DFT results

Within LAK on r2SCAN geometries, a Zn atom (bonded to 4 O; 2.65 Å from the defect) at interstitial H (charge -1; as a hydroxyl; nearest metals Ga at 2.4 Å, Zn at 2.6 Å, In at 2.7 Å, In at 2.7 Å and Zn at 3.0 Å) in amorphous In-Ga-Zn oxide (In:Ga:Zn = 1:3:6) (remark: such values missed their lab check; a learned potential made the glass; metals trap two of the electrons, and in HSE06 such forms are almost never as stable as charge +1) is found to have a zinc-67 quadrupolar coupling C_Q of -13.5 MHz.

Within harmonic transition-state theory on RPBE//rev-vdW-DF2, the reaction SiCl2N(C(CH3)(NCH3))(CH3)* → SiClN(C(CH3)(NCH3))(CH3)* + Cl* on Sc/Si-terminated ScSi(010) (axes c < a < b) (remark: the program warned about an electronic state) is found to have a log10 of the backward rate constant in site⁻¹ s⁻¹ at 300 °C and unit coverages of 2.3.

Within ωB97M-V//PBE0-D3(BJ), gaseous Ru(C6H6)(C4H6) (C4H6: butadiene) is found to have a multiplicity (2S + 1) of the ground state of 1.

Within rev-vdW-DF2, the loss of one I atom from adsorbed CH3I to the Al/Sc-terminated Al3Sc(111) surface, leaving CH3* and I* is found to have a C-I bond length in the transition state (breaking bond) of 2.83 Å, a transition-state imaginary-mode wavenumber with immobile slab atoms, sign dropped of 298 1/cm, a net Bader charge of the adsorbate at the transition state of -0.57 e and a change in forward activation energy on including zero-point energy of -0.08 eV.

Within r2SCAN meta-GGA, an In atom (neighbours O at 2.10, 2.12, 2.14, 2.20, 2.23 and 2.27 Å; nearest metal In at 3.07 Å; 4.95 Å from the defect) at an O vacancy (charge +1; the missing O was bonded to 1 Ga and 3 Zn; nearest metals Ga at 1.6 Å, Zn at 2.0 Å, Zn at 2.1 Å, Zn at 2.3 Å and Zn at 3.3 Å) in a-In–Ga–Zn–O with cation ratio In:Ga:Zn = 1:1:2 (remark: not checked against measurements; a learned potential made the glass; this method's Ga and In couplings were 30 to 70% too small in two measured radicals; the isotropic part lacks core polarization; this form is never the stable one in HSE06) is found to have an isotropic hyperfine interaction with the indium-115 nucleus of 56.6 MHz, a weakest principal hyperfine coupling to the indium-115 nucleus of 54.5 MHz, a ¹¹⁵In A-tensor principal value (middle by absolute value) of 54.5 MHz and a ¹¹⁵In A-tensor principal value (largest by absolute value) of 60.7 MHz.

Within HSE06 on r2SCAN geometries, an O atom (bonded to 3 In and 1 Zn; to 2 In and 1 Zn without the defect; 3.91 Å from the defect) at an O vacancy (charge 0; the missing O was bonded to 3 In and 1 Ga; nearest metals In at 1.5 Å, Ga at 1.8 Å, In at 2.6 Å, In at 2.7 Å and Ga at 3.2 Å) in amorphous InGaZnO4 of low density (5.53 g/cm³) (remark: such values missed their lab check; a learned potential made the glass; includes a lasting rearrangement of the glass) is found to have a NQCC C_Q for ¹⁷O of -2.67 MHz.

Within CCSD(T)//ωB97X-D3(BJ), the removal of one fluorine atom from an isolated InFCl2 molecule to leave InCl2 (remark: not checked against measurements) is found to have a bond dissociation energy at 0 K of 4.54 eV.

Si0.5Ge0.5(100)-(2×1) bearing one H on each dimer atom, following adsorption of 0.8 HF per square nanometre (1.23 nm² cell) was studied in r2SCAN+rVV10 (remark: a rebuilt layer, which a real surface needn't reach; one random arrangement of the alloy; this method missed its lab check on level shifts), where its change in vacuum level on surface modification, aligned to the potential in the slab interior equals 0.07 eV.

Within r2SCAN on r2SCAN+rVV10 geometries, a surface In atom (bonded to 3 As; 0.7 Å below the surface's top heavy atom; one of 6 alike) of clean InAs(110) slab is found to have a Bader atomic charge q(In) in the electronic ground state of 0.72 e and a final-state Bader charge of In, including the core-hole charge of 0.77 e.

a reaction intermediate of AlH(CH3)2 + AlCl3 → AlH(CH3)Cl + Al(CH3)Cl2 (ligand exchange, gas phase) (singlet, with both the old and the new bonds) was studied in r2SCAN-D4//ωB97X-D3(BJ) (remark: not checked against measurements), where its ΔH_298 with respect to the isolated reactants equals -124.9 kJ/mol.

Within HSE06 on r2SCAN geometries, an H atom (neighbours In at 1.86 Å (which has 5 O), In at 1.94 Å (5 O); nearest O at 2.63 and 2.73 Å) at interstitial H (charge -1; as H on metal; nearest metals In at 1.9 Å, In at 1.9 Å, In at 3.1 Å, Zn at 3.1 Å and Zn at 3.2 Å) in amorphous In-Zn oxide (In:Zn = 1:2) (remark: such values missed their lab check, which had only other elements; a learned potential made the glass; usually not the lowest form at this charge) is found to have a ²H quadrupole coupling C_Q (eQV_zz/h) of 0.072 MHz and an asymmetry parameter η of the electric field gradient tensor of 0.08.

Within r2SCAN+rVV10, the reaction O-H* + Hf(NMe2)4 → O-Hf(NMe2)3* + HNMe2 (Hf(NMe2)4 = tetrakis(dimethylamido)hafnium) at a full inhibitor layer of acetylacetone (enol) (bound by Hacac + OH* → C5H7O2* + H2O; 2.0 per nm²), less one molecule per cell, on amorphous TiO2 with 4.1 OH per nm² (1.46 nm² cell) (remark: one patch of a glass that a learned potential made) is found to have a Bader charge of the reacting Hf atom at the transition state of 2.45 e and a Bader charge of the reacting N atom at the transition state of -1.22 e.

Within r2SCAN+rVV10, the reaction Si-C + H2 → Si-H + H-C of one molecule with one Si-C bond in amorphous Si36N22C28H54 (SiCN:H, [H] = 39 at.%) (mean over 3 typical bonds) (remark: barely checked against measurements; the glass is a bond-switching model; probably about 0.2 eV too low, to judge by coupled cluster on molecules) is found to have a relative TS energy ΔETS (w.r.t. the gas-phase reactant and guest-free glass) of 3.25 eV and an activation energy Ea from the lowest-energy pre-reaction state at the bond of 3.29 eV.

Vacancy-mediated vanadium diffusion on the rhodium sublattice in Rh (space group Fm-3m, #225) (path: the lowest for long-range travel) was studied in DFT (PBEsol) (remark: a rival form or path lies close; this method missed its lab check), where its migration volume (positive if pressure raises the barrier) equals 2.6 Å³, its strain derivative of the migration barrier for biaxial strain in the (111) plane (tensile positive), minimum over orientations equals -101 meV/%, its strain derivative of the migration barrier for biaxial strain in the (111) plane (tensile positive), maximum over orientations equals -31 meV/%, its smallest signed change in migration barrier per unit tensile strain over all orientations, uniaxial stress along [100] equals -105 meV/% and its highest change in migration barrier per unit tensile strain over all orientations, uniaxial stress along [100] equals 25 meV/%.

A C atom (in C3H9Si; bonded to 3 H and Si; one of 3 alike) of the adsorbed product of the step SiMe3(NMe2) → SiMe3* + NMe2* on bare monoclinic ZrO2(-111) (coverage 0.75 per nm²) was studied in HSE06 ΔSCF on r2SCAN+rVV10 geometries (remark: not checked against measurements; the product may have lower forms), where its C 1s BE shift referenced to C attached to 3 H and one Si in TMSDMA vapor equals -0.30 eV.

gaseous Ru(NMe2)⁻ (triplet, anion of: (dimethylamido)ruthenium) was studied in r2SCAN-D4//ωB97X-D3(BJ), where its E_elec(S = 2) − E_elec(S = 1) equals 0.09 eV.

Within r2SCAN meta-GGA, rock salt AlN with Yb on 33.3% of the cation sites (stress-free, one quasi-random Al32Yb16N48 cell) (remark: the same calculation in r2SCAN+rVV10 missed its lab check) is found to have an energy relative to the wurtzite phase of 304.1 meV per formula unit.

single Al atom on unsupported 1H-phase MoS2 monolayer with a Mo vacancy and three of the S atoms bonded to it also missing, cut from the upper face (where it lands from above) was studied in r2SCAN+rVV10 (remark: this method missed its lab check), where its out-of-plane position relative to the sheet centre plane equals -0.16 Å.

the C54 TiSi2(001) / about 5 Å of melt-quenched TaN / C54 TiSi2(001) junction (the lowest in energy of 3 small samples, listed from the bottom up, close-packed rows parallel, with a the shortest axis and c the longest) was studied in r2SCAN meta-GGA (remark: a learned potential made the glass; the film is partly ordered; the film has reacted with the leads), where its net Bader charge of the lower TiSi2 layer normalised by area equals -0.8 e/nm², its areal Bader charge density of the TaN equals -0.9 e/nm² and its net Bader charge per area of the upper TiSi2 equals 1.7 e/nm².

A substitutional carbon impurity at the nitrogen site in sinoite (Si2ON2) was studied in r2SCAN meta-GGA, where its QTAIM charge of the C atom with the defect in the +1 charge state equals -1.96 e, its QTAIM charge of the C atom with the defect in the 0 charge state equals -2.32 e and its QTAIM charge of the C atom with the defect in the -1 charge state equals -2.95 e.

Within ωB97M-V//ωB97X-D3(BJ), the removal of one chlorine atom from an isolated PH2Cl molecule to leave PH2 (remark: not checked against measurements) is found to have a bond dissociation energy at 0 K of 3.38 eV.

Within r2SCAN on r2SCAN+rVV10 geometries, reacted SiH4 (split into SiH (on Ir) and 3 × H (on Ir)) on bare Ir(111) (coverage 0.98 per nm²) (remark: other products may be lower) is found to have a Φ (with adsorbate) of 4.95 eV.

the reaction Si3H8* → SiH3SiH2SiH2* + H* on Si-terminated ZrSi2(021) (axes c < a < b) was studied in harmonic transition-state theory on rev-vdW-DF2 (remark: this method missed its lab check on barriers; a pose with a barely broken bond is lower), where its log10(kf/s⁻¹) at 200 °C equals 11.6, its log10(kf/s⁻¹) at 300 °C equals 11.8 and its log10(kf/s⁻¹) at 400 °C equals 11.9.

Within PBE0-D3(BJ)//ωB97X-D3(BJ), the gas-phase dissociative electron attachment e⁻ + WCp2H → WCpH⁻ + Cp (remark: not checked against measurements) is found to have a thermodynamic threshold (T = 0 K) of 4.67 eV.

The reaction O-H* + MoO2Cl2 → O-MoO2Cl* + HCl at a full inhibitor layer of CF3COOH (bound by CF3COOH + OH* → C2O2F3* + H2O; 3.4 per nm²) on a-SiO2 with a surface OH coverage of 4.1 per nm² (1.45 nm² cell, gas at 10 Pa) was studied in transition-state theory on optB88-vdW//r2SCAN+rVV10 (remark: not checked against measurements; one patch of a glass that a learned potential made; the slab has a lower form; with estimated vibrations), where its Arrhenius activation energy of the reaction from the adsorbed state at 400 °C equals 1.30 eV, its log10 of the rate constant from the adsorbed state in s⁻¹ at 400 °C equals 1.8, its log10 of the backward rate constant (s⁻¹) at 400 °C equals 8.7 and its log10 of the reactive uptake coefficient at 400 °C equals -11.7.

Within B3LYP-D4/C-PCM with no outer waters, the [In(C8H5O4)(OH)(H2O)4]⁺ cation in water (octahedral, singlet, ligand bound by 1 carboxyl O, protonated at carboxyl O; ligand, in any protonation state: phthalate) is found to have a d(O–H) of the most positively charged hydrogen of 0.973 Å, a zero-point vibrational energy (ZPVE) of 610.4 kJ/mol and a coordination number of In of 6.

Within transition-state theory on rev-vdW-DF2//r2SCAN+rVV10, the reaction C7H5O2* + H* → PhCOOH at a full inhibitor layer of benzoic acid (bound by PhCOOH + NH2* → C7H5O2* + NH3; 4.3 per nm²) on amorphous Si3N4 with 4.3 NH2 and 4.3 NH per nm² (1.16 nm² cell) (remark: r2SCAN+rVV10 missed its lab check on layers' densities and losses; its edge-sharing tetrahedra may be unusually reactive; one patch of a glass that a learned potential made; the saddle may be that of another motion; the slab has a lower form) is found to have a forward Arrhenius activation energy at 250 °C of 2.26 eV and a log10 of the forward reaction rate constant in s⁻¹, T = 250 °C of -8.0.

the gas-phase reaction [ZnH(NH2)]2 → 2 ZnH(NH2) was studied in PBE0-D3(BJ) (remark: not checked against measurements), where its ΔH_diss at 298 K equals 134.1 kJ/mol and its entropy of reaction at 298 K and 1 bar equals 171 J/(mol K).

the reaction MoOCl4(g) + Si2H6(g) → Mo(s) + 2 SiCl2(g) + 3 H2(g) + 1/2 O2(g) was studied in r2SCAN+rVV10//rev-vdW-DF2 (remark: this method missed its lab check, putting depositions too far uphill), where its ΔE_rxn (electronic) equals 3.22 eV, its ΔrG at 200 °C, pi = 1 bar for every gas equals 0.82 eV, its ΔrG at 300 °C, pi = 1 bar for every gas equals 0.37 eV and its ΔrG at 400 °C, pi = 1 bar for every gas equals -0.08 eV.

the intermediate in the aqueous cleavage of the Si-N bond of Si(OH)3-N(SiH3)2 (a cluster model of silicon nitride) by NH3 (3 further explicit waters, etchant at 1 mol/L, associative path; at this point: adduct) was studied in ωB97M-V/SMD//B3LYP-D4, where its Si–N(leaving group) Wiberg bond index equals 0.32, its IAO charge on the central Si atom equals 1.81 e and its IAO atomic charge on the departing N atom equals -1.11 e.

Within r2SCAN+rVV10, GaCl3 adsorbed on TiN (100), bare (1.16 nm² cell) (remark: not checked against measurements; the adsorbed molecule has a nearly broken bond) is found to have an energy of molecular adsorption, with negative values meaning bound of -3.41 eV.

Within LAK + Landauer transport, the P-on-Ni substitutional defect at a CsCl-type NiAl Σ5 (310)[001] symmetric tilt CSL boundary (3.86 solute atoms per nm²) (remark: the same calculation in r2SCAN missed its lab check on pure metals' clean boundaries; may not be converged) is found to have a solute contribution to the specific grain boundary resistance of 0.743 fΩ m², a resistance-area product of 1.34 fΩ m², a mean electron reflection probability of 57.2 % and a Landauer conductance per unit area of 0.4272 ×10¹⁵ S/m².